Task: estimate the rev-vdW-DF2 result for lone W atom on a substrate-free pristine 1H-TaS$_2$ single layer (at the saddle point for penetration through the sheet).
Answer: distance of the atom from the monolayer mid-plane 1.06 Å, net Bader charge of W 1.01 e, μ_W (Hirshfeld) 0.00 μ_B, M$_{tot}$ 0 μ_B, shortest W–S distance d$_{min}$ 2.20 Å and shortest W–Ta distance d$_{min}$ 2.77 Å

Task: estimate the B3LYP-D4/C-PCM result for the first intermediate in the aqueous cleavage of the Si-O bond of SiF3-OSi(OSiH3)3 (a cluster model of SiO2) by F⁻ (3 further explicit waters, etchant at 1 mol/L, associative path; at this point: adduct).
Answer: r(Si–O_leaving) 1.650 Å

Task: estimate the HISS result for a Si vacancy defect adjacent to a N vacancy defect in beta-N$_4$Si$_3$ (P6$_3$/m) (on N bonded to 3 Si at 1.74 Å on average, magnetization 1 μB per cell at charge 0 and 0 μB per cell at charge -1, not the lowest-energy form at charge 0) (remark: such values missed their lab check).
Answer: structural relaxation energy of the q = 0 state from the atomic positions of the q = -1 state 0.95 eV, Huang-Rhys parameter for charge state 0, from the relaxed geometry of charge state -1 11, effective phonon energy at charge 0, 0/-1 configuration coordinate 79 meV, structural relaxation energy of the q = -1 state from the atomic positions of the q = 0 state 0.99 eV, Huang-Rhys parameter for charge state -1, from the relaxed geometry of charge state 0 11 and effective phonon energy at charge -1, 0/-1 configuration coordinate 87 meV

Task: estimate the r2SCAN+rVV10 result for wurtzite Ga0.75Sc0.25N with O on 6.25% of the anion sites and compensating vacancies on 2.08% of the cation sites (stress-free, one quasi-random Ga35Sc12N45O3 cell, uniform polarization reversal through the layered hexagonal structure).
Answer: spontaneous polarisation along c, taken as half the switched charge 117.2 μC/cm², mean anion displacement relative to the cations 1.206 Å and path-averaged Z* per anion -2.91 e

Q: What does a collision-limit estimate on ωB97M(2)//PBE0-D3(BJ) give for the gas-phase reaction B(SiH3)Cl2 → BCl2 + SiH3 (remark: not checked against measurements)?
A: The common logarithm of an upper bound on the high-pressure-limit rate constant in s⁻¹ at 200 °C is -22.3, the common logarithm of an upper bound on the high-pressure-limit rate constant in s⁻¹ at 300 °C is -15.4 and the common logarithm of an upper bound on the high-pressure-limit rate constant in s⁻¹ at 400 °C is -10.5.

Q: What does CCSD(T)//ωB97X-D3(BJ) give for the gas-phase dissociative ionization e⁻ + NbBr2 → NbBr⁺ + Br + 2 e⁻ (remark: not checked against measurements)?
A: The 0 K thermochemical threshold energy is 11.52 eV.

Task: estimate the LC-ωPBE-D3(BJ)/SMD//B3LYP-D4 result for the aqueous cleavage of the Ti-N bond of Ti(OOH)(OH)2-NHTi(OH)3 (a cluster model of titanium nitride in peroxide) by H2O2 (keeping its O-O bond) (microsolvated by 3 extra waters, 1 mol/L etchant, metal binds the entering ligand first) (remark: this method missed its lab check; includes the metal's uptake of water; the metal may hold too few waters; forms with a further bridge, which can be much lower, were left out).
Answer: free energy of the pre-reaction complex with respect to the isolated reactants at 25 °C 11.3 kJ mol⁻¹, ΔG‡(TS1) vs. separated reactants (Ti–O formation, 25 °C) 23.6 kJ mol⁻¹, Gibbs energy with respect to the infinitely separated reactants of the intermediate with the bond intact and a new group other than water coordinated to the metal at 25 °C 8.1 kJ mol⁻¹, Gibbs free energy of TS2 (Ti–N bond cleavage) relative to the separated reactants at 25 °C 60.1 kJ mol⁻¹ and relative Gibbs energy of the post-reaction complex (25 °C, separated reactants as zero) -58.9 kJ mol⁻¹

Q: What does scalar-relativistic Hartree-Fock give for a pair of neutral Fe and Ni atoms in vacuum (lowest-lying state found, measured from the free-atom dissociation limit) (remark: not checked against measurements)?
A: The energy relative to the separated atoms at R = 2 Å is 2.779 eV.

Task: estimate the HSE06 ΔSCF on r2SCAN+rVV10 geometries result for a surface Si atom (bonded to 3 Si, and to N of the adsorbate; 0.4 Å below the adsorbate-free surface's top heavy atom) beside intact adsorbed pyridine on bare Si(100) slab with p(2×2) dimer buckling (adsorbed at an areal density of 0.85/nm²).
Answer: silicon 2p3/2 ionisation energy referred to the adsorbate-free surface's vacuum level after calibration against a single measured line 105.01 eV and binding energy offset of the silicon 2p3/2 photoemission peak from the substrate's own peak 0.72 eV

Q: What does DFT-r2SCAN give for a Zn atom (bonded to 4 O at 1.95 to 2.13 Å) in a-InZnO (In:Zn = 1:2) (pristine structure from quench run 1) (remark: such values missed their lab check; a learned potential made the glass)?
A: The C_Q(⁶⁷Zn) is 22.7 MHz and the electric-field-gradient (EFG) asymmetry η is 0.77.

Task: estimate the HSE06 on r2SCAN+rVV10 geometries result for an m-Hf$_{0.5}$Zr$_{0.5}$O$_2$ (011) slab in vacuum (P21/c, 8 cation layers) (Hf and Zr on alternate atomic planes, top and bottom surfaces each with 1 O exchanged for 1 NH per 38 Å² cell) (remark: not checked against measurements; sensitive to the arrangement of H; the k-mesh can miss a band edge).
Answer: ionisation potential referenced to the higher of the two faces' vacuum levels 6.72 eV, E$_{vac}$ − E$_{VBM}$ at the surface with the lower E$_{vac}$ 6.66 eV, electron affinity referenced to the higher of the slab's two vacuum levels 1.63 eV, electron affinity E$_{ea}$ of the termination with the lower vacuum energy 1.58 eV and computed E$_{gap}$ (counting any surface states) 5.09 eV

Task: estimate the scalar-relativistic ωB97M-V result for a pair of neutral Li and Hg atoms in vacuum (lowest-lying state found, measured from the free-atom dissociation limit) (remark: not checked against measurements).
Answer: energy relative to the separated atoms at R = 2.6 Å -0.091 eV

Q: What does RPBE give for a single Ir adatom on Ru(0001) (remark: the same calculation in r2SCAN+rVV10 missed its lab check on barriers)?
A: The lowest hopping diffusion barrier is 0.510 eV.

Task: estimate the rev-vdW-DF2 result for the band of the O-H stretch of hydrogen-bonded OH bonded to Si (the highest in wavenumber of 3 such; one mode per cell) at the reacting site after the step O-H* + SiMe2(NMe2)2 → O-SiMe(NMe2)2* + CH4 on a-SiO$_2$ surface at a coverage of 4.1 OH/nm² (1.5 nm² per periodic cell) (remark: such values missed their lab check in r2SCAN+rVV10; one small patch, and a learned potential made the glass; the product may have lower forms).
Answer: harmonic normal-mode frequency 3273 cm-1

Q: What does optB88-vdW on rev-vdW-DF2 geometries give for an ordered monolayer of the phosphonic acid C11H25O4P (R-PO(OH)2 → RPO3H* + ½ H2, R = 11-hydroxyundecyl) on bare Co(0001) (3.17 molecules per nm², 1 per cell) (remark: not checked against measurements; uncertain by about 0.2 μB)?
A: The adsorption-induced change in the spin magnetic moment of the ferromagnetic slab is 0.1 μB per molecule.

Q: What does scalar-relativistic PBE0 give for a pair of neutral Ca and Ag atoms in vacuum (lowest state identified, atoms colliding head-on, vs. initial relative kinetic energy) (remark: not checked against measurements)?
A: The closest-approach distance at 1 eV is 2.055 Å, the closest-approach distance at 3 eV is 1.879 Å, the closest-approach distance at 10 eV is 1.609 Å, the closest-approach distance at 30 eV is 1.342 Å, the closest-approach distance at 100 eV is 1.053 Å and the closest-approach distance at 300 eV is 0.815 Å.